DFT results

compound & space group & system & theory & remark & EA [eV] \\
\hline
Al5InSe4S2 & - & ultrathin sheet & r2SCAN meta-GGA & doubtful & 3.61 \\
HfSn2S5Se & Cm, no. 8 & ultrathin sheet, number of layers: 2 & rev-vdW-DF2 & doubtful & 5.81 \\
InVC2 & R3m, no. 160 & (11-20) facet, 10.2 Å slab & DFT-LDA & - & 4.21 \\
Ga2PAs & R3m, no. 160 & (11-20) facet, 5.8 Å slab & r2SCAN meta-GGA & - & 4.94 \\
ZnCd2Hg3S3Te3 & Cm & (010) surface, 19.5 Å film & r2SCAN+rVV10 & - & 5.03 \\
LiZnPS4 & I-4, no. 82 & (100) facet, 14.3 Å slab & HSE06@PBE & - & 3.29 \\
K2ClI & R-3m, no. 166 & (11-20) facet, 4.5 Å slab & DFT-LDA & - & 1.87 \\
InAlS2 & - & sheet & DFT (PBEsol) & doubtful & 4.81 \\
GeSb2Se4 & R3m, no. 160 & ultrathin sheet, 1 monolayer & HSE06 hybrid DFT & doubtful & 4.71 \\
3R-MoSe2 & R3m & sheet, 1 layer & rev-vdW-DF2 & - & 4.02 \\
InGaS2 & P63mc & sheet, 2 layers & rVV10 & doubtful & 5.31 \\
Li3SbO4 & I4/mmm & (100) surface, 10.4 Å film & DFT-LDA & - & 4.51 \\